Calculated properties

crystal; symmetry; functional; remark; excess enthalpy over a mechanical mixture of Ccce PtSn4 and Ccce CoSn4 [meV atom⁻¹]
orthorhombic intermetallic CoPtSn8; C222; DFT-PBEsol; doubtful; -0.508